compound; case; theory; remark; result
uncovered monoclinic ZrO2 (-111); ligand transfer O* + PCl3 → O-PCl2* + Cl*, which hands Cl to a top Zr atom (originally bonded to 6 O), 1.33 nm² cell; ωB97M-V//r2SCAN+rVV10; "not checked against measurements; other bonds change too"; reaction energy (from the separated reactants to the product) -3.13 eV
reaction Mo(CH3NCH2)(N(CH3)2)3* → Mo(N(CH3)2)3* + CH3NCH2* on Si-terminated Mo5Si3(110); -; optB88-vdW//rev-vdW-DF2; this method puts whole depositions too far uphill; reaction energy (each species adsorbed separately) -1.35 eV
reaction Si3H8* → SiH3SiH2* + SiH3* on Ni/Si-terminated NiSi(111) precovered with 1.9 Me-amd per nm²; 1.54 nm² cell, Me-amd: N,N'-dimethylacetamidinate; r2SCAN+rVV10//rev-vdW-DF2; "not checked against measurements; the layer rearranges into a higher form than its reference, and a lower one may exist; an adsorbed state may be short-lived; it may split as it lands; the search may have missed a lower arrangement of the layer"; reaction energy (each species adsorbed separately) -1.33 eV
COH(ads) → CO(ads) + H(ads) on C54-TiSi2(131) (Si/Ti termination, a < b < c); -; RPBE//rev-vdW-DF2; not checked against measurements; reaction energy (each species adsorbed separately) -0.84 eV
NH2N* → NHN* + H* on Pt(111); -; r2SCAN+rVV10//rev-vdW-DF2; not checked against measurements; reaction energy (each species adsorbed separately) 0.00 eV
reaction Al(CH3)3Cl* + ZrCpCl2* → Zr(CH3)CpCl2* + Al(CH3)2Cl* on Al-terminated D023-ZrAl3(110); -; rev-vdW-DF2; this method puts whole depositions too far uphill; reaction energy (each species adsorbed separately) -0.21 eV
Ta3N5 with an amorphous structure; reaction Ta-N + CH3OH → Ta-OCH3 + H-N of one molecule with one Ta-N bond, at one 2.04 Å bond picked as typical, with the attacked Ta bonded to 6 N, and the leaving N to 4 Ta at angles of 99°, 112° and 127° to the bond; r2SCAN+rVV10; "this method missed its lab check on reaction energies; a learned potential made the glass; other bonds change too; the search is unsure in glasses with a metal; the molecule splits at another bond first; the attacked bond doesn't fully break"; reaction energy (from the free gas and the empty glass, negative if favourable) 1.00 eV
hydroxylated bixbyite In2O3(111) with 3.4×10¹⁴ cm⁻² bridging OH groups; "reaction O-H* + O-InCl2* → (O)2InCl* + HCl (later ligand exchange; following O-H* + InCl3 → O-InCl2* + HCl; the grafted In is bonded to one O and one OH of the surface), 1.78 nm² cell"; rev-vdW-DF2//r2SCAN+rVV10; not checked against measurements; "reaction energy (to the separated products) 2.43 eV; reaction energy (to the separated products, at the best site found) 2.03 eV; reaction energy (to the adsorbed products, before desorption) 2.03 eV; desorption energy of the gaseous product 0.40 eV"
GeSe2 with an amorphous structure; reaction Ge-Se + HCl → Ge-Cl + H-Se of one molecule with one Ge-Se bond, at one 2.5 Å bond picked for a low transition state, with the attacked Ge bonded to 3 Se, and the leaving Se to 2 Ge at an angle of 93° to the bond; PBE0-D3(BJ) on r2SCAN+rVV10 geometries; "the same calculation in r2SCAN+rVV10 missed its lab check on reaction energies; a learned potential made the glass"; reaction energy (from the free gas and the empty glass, negative if favourable) -0.14 eV
amorphous Si40C44H60 (SiC:H, [H] = 42 at.%); reaction Si-H + HBr → Si-Br + H2 of one molecule with one Si-H bond, at one 1.48 Å bond picked as typical, with the attacked Si bonded to 1 H and 3 C, and the leaving H to 1 Si; rev-vdW-DF2 on r2SCAN+rVV10 geometries; "the same calculation in r2SCAN+rVV10 missed its lab check on reaction energies; the glass is a bond-switching model"; reaction energy (from the free gas and the empty glass, with the by-product removed to the gas, negative if favourable) -0.39 eV
the reaction HCHO* → HCO* + H* on Mo(110) precovered with 3.6 PF3 per nm²; 1.12 nm² cell; r2SCAN+rVV10//rev-vdW-DF2; not checked against measurements; reaction energy (each species adsorbed separately) -0.39 eV
CH3CHC* → CH2CHC* + H* on Ir(100); -; optB88-vdW//rev-vdW-DF2; not checked against measurements; reaction energy (each species adsorbed separately) -0.20 eV
reaction Hf(NH2)Cp2* → HfCp2(NH)* + H* on Hf/N-terminated HfN(100); -; rev-vdW-DF2; "this method puts whole depositions too far uphill; an adsorbate's ring lies on the surface, and has nearly left its metal"; reaction energy (each species adsorbed separately) -0.44 eV
amorphous WO3; reaction W-O + H2 → W-H + H-O of one molecule with one W-O bond, at one 2.02 Å bond picked as typical, with the attacked W bonded to 5 O, and the leaving O to 2 W at an angle of 170° to the bond; r2SCAN+rVV10; "this method missed its lab check on reaction energies; a learned potential made the glass; other bonds change too; its cells are open ones, with large voids; the search is unsure in glasses with a metal; reducing the cations instead may be far more favourable; the attacked bond doesn't fully break"; reaction energy (from the free gas and the empty glass, negative if favourable) 0.56 eV
AlH3Cl* dissociating to AlH3* + Cl* on Al/Cu-terminated θ-CuAl2(101); -; RPBE//rev-vdW-DF2; this method puts whole depositions too far uphill; reaction energy (each species adsorbed separately) -0.20 eV
the reaction Al(iPr-amd)(C2H5)* → Al(C2H5)* + iPr-amd* on Al-terminated Ni2Al3(10-11); iPr-amd: N,N'-diisopropylacetamidinate; r2SCAN+rVV10//rev-vdW-DF2; this method puts whole depositions too far uphill; reaction energy (each species adsorbed separately) -0.08 eV
(101) surface of α-cristobalite SiO2 with 4.9 Q³ silanols per nm²; "reaction Ga-O-H* + Zr(NMe2)4 → Ga-O-Zr(NMe2)3* + HNMe2 (next cycle's ligand exchange; following O-H* + GaMe3 → O-GaMe2* + CH4 and then O-GaMe2* + H2O → O-GaMe(OH)* + CH4 and then O-GaMe(OH)* + H2O → O-Ga(OH)2* + CH4; the grafted Ga is bonded to one O and one OH of the surface), 1.63 nm² cell"; HSE06-D3(BJ)//r2SCAN+rVV10 with a ωB97M-V cluster correction; "not checked against measurements; other bonds change too; the starting surface has a lower form"; "reaction energy (from the separated reactants to the separated products) -1.41 eV; reaction energy (from the separated reactants to the adsorbed products, before desorption) -3.26 eV; desorption energy of the gaseous product 1.85 eV"
Si2N2O with an amorphous structure; reaction Si-N + H2S → Si-SH + H-N of one molecule with one Si-N bond, mean over 3 typical bonds; rev-vdW-DF2 on r2SCAN+rVV10 geometries; "the same calculation in r2SCAN+rVV10 missed its lab check on reaction energies; a learned potential made the glass; many such bonds gave no path; at some sites the attacked bond doesn't fully break"; reaction energy (from the free gas and the empty glass, negative if favourable) 2.62 eV
the reaction Mo(N(CH3)2)4(NH3)* → Mo(N(CH3)2)4(NH2)* + H* on Mo/N-terminated β-Mo2N(001); -; RPBE//rev-vdW-DF2; this method puts whole depositions too far uphill; reaction energy (each species adsorbed separately) -1.14 eV
AlCl2I(a) → AlClI(a) + Cl(a) on the Al-terminated (100) face of NiAl; -; RPBE//rev-vdW-DF2; this method puts whole depositions too far uphill; reaction energy (each species adsorbed separately) -0.10 eV
amorphous GeSe; reaction Ge-Ge + H2 → Ge-H + H-Ge of one molecule with one Ge-Ge bond, at one 2.65 Å bond picked for a low transition state, with the attacked Ge bonded to 2 Se and 2 Ge, and the leaving Ge to 2 Se and 2 Ge at angles of 92°, 114° and 116° to the bond; rev-vdW-DF2 on r2SCAN+rVV10 geometries; "the same calculation in r2SCAN+rVV10 missed its lab check on reaction energies; a learned potential made the glass"; reaction energy (from the free gas and the empty glass, negative if favourable) 1.01 eV
the reaction CCHC* → CHC* + C* on Si-terminated HfSi(210) (axes b < c < a); -; rev-vdW-DF2; "not checked against measurements; the surface itself rearranges"; reaction energy (each species adsorbed separately) 0.87 eV
the reaction Al(N(CH3)2)F* → Al(N(CH3)2)* + F* on Al/Ru-terminated RuAl(110); -; r2SCAN+rVV10//rev-vdW-DF2; "this method puts whole depositions too far uphill; the slab's lower magnetic state isn't used"; reaction energy (each species adsorbed separately) 1.03 eV
bond cleavage in adsorbed SiBr3 yielding SiBr2* + Br* on the Mo/Si termination of tetragonal MoSi2(110); -; optB88-vdW//rev-vdW-DF2; not checked against measurements; reaction energy (each species adsorbed separately) -0.44 eV